Calculated properties

r2SCAN gives Cr₄SrS₇ [P2₁] a ΔH_f of -1.3 eV/atom. r2SCAN+rVV10 gives ordered AgGaTe₁.₅Se₀.₅ [C2] a C44 of 22.5 GPa, a C55 of 14.7 GPa, a C66 of 24.8 GPa, a C15 of -7.5 GPa, a C25 of 1.2 GPa and a C35 of 4.8 GPa. r2SCAN+rVV10 gives BaZn2SnCl8 [P-3] an average Ba Bader charge of 1.70 e, an average Zn Bader charge of 1.16 e, an average Sn Bader charge of 1.37 e and an average Cl Bader charge of -0.67 e. r2SCAN shifted to the HSE06 gap + SOC predicts that BiY₃Se₆ [P2₁/m] has a refractive index n (λ → ∞) of 3.06, a high-frequency dielectric constant ε_∞ of 9.34, a real part of the complex refractive index at 589 nm of 3.65, an optical anisotropy Δn in the long-wavelength limit of 0.094, a birefringence at a wavelength of 589 nm of 0.265 and a direct absorption onset at α = 1 μm⁻¹ of 1.58 eV. r2SCAN predicts that Au₇Sb₃ [Immm] has a ΔH_f of 0.0 eV/atom. r2SCAN+rVV10 predicts that poitevinite (CuSO₄·H₂O) has a NN H–O separation of 0.98 Å, a NN S–O separation of 1.46 Å and a NN Cu–O separation of 1.94 Å. r2SCAN+U shifted to the HSE06 gap gives Fe₂SrBa₃O₉ [P3̄m1] a calculated excess of the optical onset over the energy gap of 0.23 eV, a direct absorption onset at α = 10 μm⁻¹ of 2.04 eV, a direct-transition absorption coefficient α(589 nm) of 29 per μm and an ideal solar cell efficiency η (thickness L = 0.5 μm, direct absorption) of 24.4 %. r2SCAN predicts that GaZn₅ [P4/mmm] has a lightness (L*) of 94, a color coordinate a* of 0.00, a CIELAB yellow-blue coordinate b* of 2 and a chroma in the CIE L*a*b* colour space of 2.